Task: estimate the r2SCAN result for a neutral Cu-on-Ti antisite (next to 5 Al, 7 Cu and 4 Ti) in TiCuAl in Amm2 (36-atom cell).
Answer: average outward movement of the atoms coordinating the defect site -0.007 Å and largest atomic shift in the host crystal 0.061 Å

Q: What does PBEsol give for CsCdTlCl6 in P312, #149?
A: The bulk modulus is 15 GPa.

Q: What does PBEsol give for a (010)-oriented slab of Nb3MoRu2 (about 13 Å thick ({110} on the underlying cubic axes), with Rh for the outermost Ru)?
A: The D(E) averaged from about 0.2 eV below to about 0.2 eV above E_F is 0.730 states/eV per atom.

Q: What does BEEF-vdW give for a 2D slab of HfSn2PtSe8?
A: The calculated largest E_g near the Fermi energy is 0.874 eV and the calculated energy gap between occupied and unoccupied states is 0.874 eV.

Q: What does r2SCAN give for the (1 0 0) surface of Hf2PdSi2 in Immm, #71 (3.8 Å film)?
A: The surface energy is 2.2 J m⁻².

Q: What does HSE06+D3(BJ) give for a neutral Hf vacancy (site 2 of 3) in Hf3Se2Te4 in P3m1 (36-atom cell, from the pure elements) (remark: doubtful: it includes the strain energy of another functional's geometry)?
A: The E_form is 5.8 eV.

Task: estimate the r2SCAN result for a neutral C vacancy defect (site 2 of 4) in Ta6NbVC4 in P3m1, #156 (48-atom cell).
Answer: average outward movement of the atoms coordinating the defect site 0.049 Å and largest atomic shift in the host crystal 0.100 Å

Q: What does HSEsol give for the (1 1 0) surface of cobalt pyrovanadate in C2/m, #12 (9.8 Å film)?
A: The magnetic moment per atom is 0.5 μB per atom.

Task: estimate the r2SCAN result for the (0 0 1) surface of ε1-copper germanide (9.0 Å film).
Answer: surface energy 1.0 J m⁻²

Task: estimate the SevenNet-l3i5 (machine-learned potential) result for neutral Ta on the Ti site in TiTaSi in P31m, #157 (27-atom cell, from the pure elements).
Answer: E_form 0.4 eV

Q: What does SevenNet-l3i5 (machine-learned potential) give for CrRh5 in Cmmm, #65?
A: The bulk modulus is 260 GPa.

Task: estimate the mTASK result for lead(II,IV) oxide in Pbam, #55.
Answer: m_h* (harmonic average over directions) 0.555 m_e

Q: What does r2SCAN+SOC give for the (10-10) surface of MgIr2 in P63/mmc (13.4 Å film)?
A: The D(E) averaged from about 0.2 eV below to about 0.2 eV above E_F is 0.775 states/eV per atom.

Task: estimate the LDA result for the (0 1 0) surface of suredaite (PbSnS3) (7.8 Å film).
Answer: electron affinity (EA) 4.2 eV

Task: estimate the PBEsol result for VTaO4 in P21/c.
Answer: calculated bandgap energy 0.0 eV

Q: What does HSE06 give for neutral Ca on the Ge site in calcium metagermanate in C2/c, #15 (40-atom cell)?
A: The average outward movement of the atoms coordinating the defect site is 0.390 Å and the largest atomic shift in the host crystal is 0.627 Å.

Task: estimate the HSE06+D3(BJ) result for a neutral Zr vacancy defect in Hf2Zr2TaS10 in P-3m1, #164 (45-atom cell, from the pure elements) (remark: doubtful: it includes the strain energy of another functional's geometry).
Answer: E_form 11.5 eV

Task: estimate the GW (G₀W₀@r2SCAN) result for CaSbO4 in P-1, #2.
Answer: calculated largest E_g near the Fermi energy 5.138 eV and calculated energy gap between occupied and unoccupied states 5.138 eV

Q: What does HSE06 give for the (1 1 0) surface of ordered Hf0.5Zr2.5In2 in P4/mmm, #123 (6.6 Å film)?
A: The calculated bandgap energy is 0.0 eV.

Q: What does LDA give for the (1 0 0) surface of BiSO in I4/mmm, #139 (5.9 Å film)?
A: The WF is 4.3 eV.

Q: What does TM give for neutral Sc on the vanadium site in ScVF6 in Fm-3m, #225 (32-atom cell, from the pure elements) (remark: doubtful: it includes the strain energy of another functional's geometry)?
A: The E_form is -4.1 eV.

Q: What does rVV10 give for ReOCl4 in I4, #79?
A: The highest spin moment of any atom is 0.376 μ_B.

Task: estimate the r2SCAN result for a Sb dopant on an As site in CaRu2As2 in I4/mmm, #139 (1 in 10).
Answer: D(E) averaged from about 0.4 eV below to about 0.4 eV above E_F 0.322 states/eV per atom

Task: estimate the r2SCAN result for a Sr dopant on a Sc site in thortveitite (scandium disilicate) in C2/m, #12 (1 in 6).
Answer: total magnetic moment per cell 1 μ_B and highest spin moment of any atom 0.232 μ_B

Task: estimate the LDA result for an As dopant on a Ni site in PdNiGe in P4/nmm, #129 (1 in 8).
Answer: D(E) averaged from about 0.4 eV below to about 0.4 eV above E_F 0.451 states/eV per atom

Q: What does HSE06 give for the (1 0 0) surface of Ac2Cu2O5 in C2/m, #12 (12.7 Å film)?
A: The WF is 4.0 eV.

Q: What does HSE06 give for a neutral Ca vacancy in Ca2RhNiGe2 in P-4m2 (24-atom cell)?
A: The D(E) averaged from about 0.4 eV below to about 0.4 eV above E_F is 0.602 states/eV per atom.

Task: estimate the HSE06 result for Cd6SSe2Te3 in P-4m2.
Answer: calculated largest E_g near the Fermi energy 1.331 eV and calculated energy gap between occupied and unoccupied states 1.331 eV

Q: What does HSE06 give for a (001)-oriented slab of Fe4Al3 (about 10 Å thick ({100} on the underlying cubic axes), with Ga for the outermost Al)?
A: The D(E) averaged from about 0.2 eV below to about 0.2 eV above E_F is 0.260 states/eV per atom, the spin polarization ratio near the Fermi energy is -26.12 % and the highest spin moment of any atom is 2.811 μ_B.

Task: estimate the PBEsol result for a neutral Sb vacancy (site 2 of 2) in In7P2As2Sb3 in I-4m2 (28-atom cell, from the pure elements).
Answer: E_form 2.1 eV

Task: estimate the vdW-DF2 result for the (110) surface of Cd3HgSe4 in Pmn21 (11.3 Å film).
Answer: calculated direct gap E_g,dir 0.851 eV

Q: What does r2SCAN+D3(BJ)-ATM give for CaCuAl in Pnma, #62?
A: The D(E) averaged from about 0.4 eV below to about 0.4 eV above E_F is 0.365 states/eV per atom.